Calculated properties

formula & system & functional & remark & result \\
\hline
bixbyite In2O3 & Sn-vacancy pair (Sn(In)–V(O)), In site in a shell of 6 O, mean radius 2.19 Å, charge states +3 and +2 with net moments of 0 μB and 1 μB respectively & HISS & one charge is never the lowest (negative U); the pair isn't bound at some charges; this method missed its lab check & transition level above valence band (+3/+2) 2.91 eV; transition level below conduction band (+3/+2) 0.63 eV \\
nitrogen vacancy near the Si3N4/Si(111) interface & layer: amorphous Si3N4, distance from interface 1: 1.2 Å, bonded atoms: 3 Si & TASK & one site in one model; shallow levels aren't counted; the defect moves or rebonds away from this site & stable charge with the Fermi level at the VBM of Si 1 e; stable charge with the Fermi level at the CBM of Si -1 e \\
CH3OH adsorbed on Ru(0001) with a precoverage of 2.9 CH2CHCH2 nm⁻² & slab cell with a surface area of 1.02 nm² & r²SCAN+rVV10//rev-vdW-DF2 & the same calculation in rev-vdW-DF2 missed its lab check on clean surfaces & adsorption energy (negative if bound) -0.64 eV \\
V_N defect in the interface region of Al2SiO5 on GaN(0001) & interface 1: Ga-polar GaN(0001) against Al2SiO5, site 1.5 Å into GaN with 4 Ga neighbours & hybrid DFT (HSE06) & one site in one model; the defect moves or rebonds away from this site; includes a wider rearrangement of the stack; not converged with the cell's size; this method missed its lab check; includes rebonding & mass-weighted displacement ΔQ between the charge states (+3/+1) 20.4 amu^½ Å \\
hydroxylated hexagonal La2O3(0001) surface at a coverage of 10.0 OH nm⁻² & Cl atom (bonded to 3 La of the surface) of reacted Cl2 (split into 2 × Cl (on La)), surface coverage 0.83 nm⁻² & HSE06 ΔSCF on r²SCAN+rVV10 geometries & not checked against measurements; one of several forms of this termination; the surface is metastable, as it has a lower form; other products may be lower; a little less sure, as it converged slowly & core-level Cl 2p3/2 binding-energy shift (relative to Cl bonded to Cl in gaseous Cl2) -5.82 eV \\
amorphous indium-zinc oxide (1:2 In:Zn) & O atom (of a hydroxyl; neighbours Zn at 2.01 Å (which has 5 O), In at 2.16 Å (6 O); H at 0.971 Å; 0.97 Å from the defect) at interstitial H (charge -1; as a hydroxyl; nearest metals Zn at 2.2 Å, In at 2.5 Å, Zn at 2.5 Å, Zn at 2.6 Å and Zn at 2.7 Å) & DFT (r2SCAN) & such values missed their lab check; a learned potential made the glass; it may ionize in a larger cell; metals trap two of the electrons, and in HSE06 such forms are almost never as stable as charge +1; includes a lasting rearrangement of the glass & quadrupole coupling C_Q of ¹⁷O -6.10 MHz; field-gradient asymmetry η 0.54 \\
single zinc adatom at an A-type step, with its square microfacet, on Re(0001) & - & RPBE & the same calculation in r2SCAN+rVV10 missed its lab check on barriers & hopping barrier on the upper terrace 0.095 eV; hopping barrier along the step's foot 0.414 eV; barrier for descending the step by a hop, from its upper edge 0.157 eV; Ehrlich-Schwoebel barrier by a hop (descent saddle less terrace saddle) 0.048 eV; barrier for descending the step by exchange, from its upper edge 0.866 eV; Ehrlich-Schwoebel barrier by exchange (descent saddle less terrace saddle) 0.757 eV \\
Si-I & Se-H pair (Se(Si)–H(i)), minimum-energy configuration at every charge state & DD-r²SCAN & - & isotropic principal value of the elastic dipole (positive if it expands the crystal) (charge 0) 5.3 eV \\